First-principles data

r2SCAN+rVV10 on rescaled r2SCAN geometries run on TiSi₂ (space group Fddd), Iᵢ diffusion, I_Si at rest (Si ejected), cell setting with a shortest and c longest (remark: not checked against measurements; the small cell strains the interstitial, raising its energy; the small cell strains the saddle, raising its energy; one hop wasn't confirmed by a DFT saddle, so a barrier may be higher; by separate channels that join only at a higher energy) finished: migration energy Em within the (010) plane excluding ZPE = 3.02 eV, ZPE-corrected (010) in-plane migration barrier (ZPE from r2SCAN) = 3.01 eV